r²SCAN+rVV10 predicts that CsDyGeI6 (P312, trigonal) has a Pugh's ratio B/G of 2.85, a longitudinal speed of sound of 1.93 km s⁻¹, a transverse acoustic velocity of 0.94 km s⁻¹, a mean acoustic wave velocity of 1.06 km s⁻¹, a Debye temperature of 87 K and a κ_L,min of 0.16 W m-1 K-1.
r²SCAN shifted to the HSE06 gap predicts that AgBiZnF6 (P-31c, trigonal) has a n(E ⊥ c) at 589 nm of 1.69 and a refractive index along the c axis at 589 nm of 1.64.
r²SCAN+U gives RaSr2CoO5 (I4/mcm, tetragonal) an in-plane electron effective mass m*_ab of 5.9 m_0.
DFT-r2SCAN gives Ba3Sr2 (R-3m, rhombohedral) a g(E_F) of 1.13 per eV per atom.
DFT-r2SCAN predicts that YTiAu4 (P4/mmm, tetragonal) has a computed E_g of 0.00 eV.
DFT-r2SCAN predicts that Mg5Si3 (P4/ncc) has a NN Si–Si separation of 2.35 Å and a minimum magnesium–silicon bond distance d_min of 2.69 Å.
r²SCAN+U predicts that AgCoAsO4 (I-4) has a shear modulus μ of 12.1 GPa, an E-modulus of 34.1 GPa, a Poisson's ratio of 0.41, a density ρ of 4.73 g/cc, a bulk modulus B of 61.2 GPa and an elastic anisotropy index Aᵁ of 1.4.
DFT-r2SCAN gives Mg8RhBi2 (C2/m) a ρ × λ (worst axis) of 25.2 ×10⁻¹⁶ Ω m².
DFT-r2SCAN predicts that Zr6CO (R32, rhombohedral) has a bulk elastic modulus of 130 GPa.
r²SCAN+U predicts that Rb4K2Fe2O5 (C2/m) has an effective electron mass in the b direction of 0.51 m_0, a conduction-band effective mass along the [101] axis of 0.52 m_0 and a conduction-band effective mass along the [10−1] axis of 0.68 m_0.
r²SCAN shifted to the HSE06 gap gives Sr2BiMnS5 (Cmc21) a computed offset of the absorption onset above the band gap of 0.23 eV, a photon energy at which the direct absorption coefficient reaches 10 μm⁻¹ of 1.03 eV, an α_direct at λ = 589 nm of 5.7 per μm and an ideal solar cell efficiency η (thickness L = 0.5 μm, direct absorption) of 18.9 %.
DFT-r2SCAN predicts that YNi2Cu3 (P6/mmm, hexagonal) has an enthalpy of formation of -0.24 eV per atom.
DFT-r2SCAN gives TaNiRuIr (Pmmm, orthorhombic) a shear modulus μ of 158 GPa, an E-modulus of 401 GPa, a Poisson's ratio of 0.27, a density ρ of 16 g/cc, a bulk modulus B of 295 GPa and an elastic anisotropy index Aᵁ of 0.56.
r²SCAN+rVV10 predicts that C3H8CaNO7P (P21) has a rate of change of the band gap with pressure of 57.3 meV/GPa, a computed band gap volume deformation potential of -2.09 eV, a computed change in the smallest direct energy gap per unit volumetric strain of -2.22 eV and a bulk modulus B of 36.4 GPa.
r²SCAN+rVV10 predicts that SrCoP (P4/nmm, tetragonal) has a minimum cobalt–phosphorus bond distance d_min of 2.21 Å and a minimum strontium–phosphorus bond distance d_min of 3.09 Å.
DFT-r2SCAN predicts that CaPdAu4 (F-43m, cubic) has an average partial charge on calcium by Bader partitioning of 1.48 e, an average partial charge on palladium by Bader partitioning of -0.23 e and an average partial charge on gold by Bader partitioning of -0.31 e.